Calculated properties

an Cu adatom at a close-packed step on Cu(100) with Sb at alternate step-edge sites was studied in r2SCAN+rVV10 (remark: this method missed its lab check on metal adatoms; the adatom is metastable, as it's lower once it enters or rearranges the surface; the added element's arrangement is assumed), where its adsorption energy at the step's foot, from the free atom (negative if bound) equals -3.704 eV.